First-principles data

- a-InGaZnO₄ at a low density of 4.75 g/cm³, Zn atom (bonded to 4 O; 3.95 Å from the defect) at an O vacancy holding one H (charge +1; as H on metal; the missing O was bonded to 2 In, 1 Ga and 1 Zn; nearest metals Zn at 2.1 Å, Ga at 2.2 Å, In at 2.6 Å, In at 2.7 Å and Ga at 3.3 Å): LAK on r2SCAN geometries (remark: such values missed their lab check; a learned potential made the glass) ⁶⁷Zn quadrupole coupling constant (C_Q) 32.5 MHz
- amorphous indium-zinc oxide (1:3 In:Zn), Zn atom (bonded to 4 O; 3.80 Å from the defect) at an O vacancy (charge 0; the missing O was bonded to 1 In and 3 Zn; nearest metals Zn at 1.7 Å, In at 1.9 Å, Zn at 2.1 Å, Zn at 2.4 Å and Zn at 3.2 Å): LAK on r2SCAN geometries (remark: such values missed their lab check; a learned potential made the glass; it may ionize in a larger cell; the sign means little, as η is near 1) ⁶⁷Zn quadrupole coupling constant (C_Q) 14.4 MHz
- non-crystalline In–Ga–Zn oxide with [In]:[Ga]:[Zn] = 2:1:1, Zn atom (bonded to 4 O; 3.80 Å from the defect) at interstitial H (charge -1; as H on metal; nearest metals Zn at 1.7 Å, In at 2.0 Å, Ga at 2.7 Å, In at 3.2 Å and In at 3.3 Å): r2SCAN (remark: such values missed their lab check; a learned potential made the glass; usually not the lowest form at this charge) ⁶⁷Zn quadrupole coupling constant (C_Q) 17.2 MHz, electric field gradient asymmetry parameter 0.75